{"formula": "MoTe₂", "sg": "P2₁/m", "case": "arsenic-for-tellurium substitution (As_Te) (site 2 of 4), doped with 12.5% arsenic", "xc": "SCAN", "density of electronic states g(E) within roughly 0.4 eV on either side of the Fermi level [states/eV per atom]": 0.348}
{"formula": "SnMoS₄", "sg": "P-6m2", "case": "phosphorus-for-sulfur substitution (P_S) (next to 3 Mo), 1 of 16 replaced", "xc": "LDA", "remark": "doubtful", "cell spin magnetic moment [Bohr magnetons]": 0.003, "maximum site-projected spin moment [Bohr magnetons]": 0.000}
{"formula": "ordered Sc₀.₅Al₀.₅N(1 1 0) surface", "sg": "P4/mmm", "case": "10.7-Å-thick slab", "xc": "GGA-PBE", "CBM depth below vacuum [eV]": 2.37}
{"formula": "TiNbRu2", "sg": "P4/mmm", "case": "(110) surface, 4.4 Å film", "xc": "SevenNet-0 (machine-learned potential)", "surface formation energy [J m⁻²]": 1.24}
{"formula": "InCr₃O₄Cl₄", "sg": "Pmm2", "case": "nanosheet, 2L", "xc": "rVV10", "energy of cleavage [J m⁻²]": 0.30}
{"formula": "ScCuS₂(11-20) surface", "sg": "P3m1", "case": "5.6-Å-thick slab", "xc": "MACE-MPA-0 (machine-learned potential)", "surface formation energy [J m⁻²]": 0.65}
{"formula": "ordered Cd₀.₄Zn₀.₆S(11-20) surface", "sg": "R3m", "case": "6.0-Å-thick slab", "xc": "GGA-PBE", "CBM depth below vacuum [eV]": 3.92}
{"formula": "ordered In₀.₅Ga₀.₅Se", "sg": "Cm", "case": "nanosheet, layer number N = 1", "xc": "r²SCAN", "remark": "doubtful", "IP [eV]": 6.12}
{"formula": "Fe3Co", "sg": "Cmmm", "xc": "MACE-MPA-0 (machine-learned potential)", "formation energy per atom [eV per atom]": -0.02}
{"formula": "FeSi", "case": "(10-10) surface slab, about 7 Å thick, with lead in place of the outermost silicon", "xc": "LDA", "vacuum work function [eV]": 4.52}
{"formula": "MgSiO₃", "sg": "C2/m", "case": "chlorine-for-oxygen substitution (Cl_O) (site 2 of 3), 1 of 18 replaced", "xc": "LDA", "unit-cell parameter a [Å]": 12.78, "lattice constant b [Å]": 2.964, "c lattice constant [Å]": 5.562, "avg. dopant–NN distance [Å]": 2.316, "per-atom volume change ΔV/V0 [%]": 6.427}
{"formula": "Bi2In2As3Br3", "sg": "Cm", "case": "sheet, 1 layer", "xc": "LDA", "calculated band gap Eg [eV]": 0.37}